r2SCAN+rVV10 gives a surface O atom (bonded to Hf, and to Hf of the adsorbate; accepting an H bond from O; level with the adsorbate-free surface's top heavy atom) beside the adsorbed product of the step O-Hf(C5H5)(NMe2)2* + O3 → O-Hf(NMe2)2(C5H5O3)* (earlier: HfCp(NMe2)3 binds at O-H and loses NMe2 as HNMe2) on hydroxylated monoclinic HfO₂(1̄11) surface (2.3 terminal OH/nm², 2.3 bridging OH/nm²) (coverage 0.76 × 10¹⁴ cm⁻²) (remark: the product may have lower forms) an O–Hf bond length of 2.04 angstrom, an O–Hf bond length to the adsorbate of 1.90 angstrom and a d(H···A) of the H-bond accepted from O of 2.00 angstrom. r2SCAN+rVV10 gives an O atom (in Cl3H2HfO3Zr; bonded to Hf and Zr) of the adsorbed product of the step Zr-O-H* + HfCl4 → Zr-O-HfCl3* + HCl (earlier: ZrCl4 binds at O-H and loses Cl as HCl, then H2O replaces the grafted group's Cl with OH, releasing HCl (three times)) on α-cristobalite SiO₂(101) surface with 4.9 single silanol groups per nm² (coverage 0.61 × 10¹⁴ cm⁻²) (remark: the product may have lower forms) an O–Hf bond length of 1.95 angstrom, an O–Zr bond length of 1.97 angstrom and a Δz above the uppermost heavy atom of the adsorbate-free surface of 1.7 angstrom.